Simulation summary

With DFT-PBEsol, we obtain for ordered CrSn1.5Si0.5 (C2) (remark: not the ground state) an average distance from Si to its 10 nearest neighbors of 2.924 Å and an average distance from Sn to its 10 nearest neighbors of 2.950 Å.
Calculations on V3SiGe5 (C2) with DFT (r2SCAN) yield an average distance from Si to its 10 nearest neighbors of 2.655 Å and an average distance from Ge to its 10 nearest neighbors of 2.671 Å.
Calculations on Mo4Al3SiGe4 (Imm2) with DFT (r2SCAN) yield an average distance from Si to its 10 nearest neighbors of 2.700 Å.
With DFT (r2SCAN), we obtain for ordered TaSi1.5Ge0.5 (Amm2) an average distance from Si to its 10 nearest neighbors of 2.710 Å.
Calculations on Ru8SiGe3 (Pm) with DFT (r2SCAN) yield an average distance from Si to its 10 nearest neighbors of 2.604 Å and an average distance from Ge to its 10 nearest neighbors of 2.627 Å.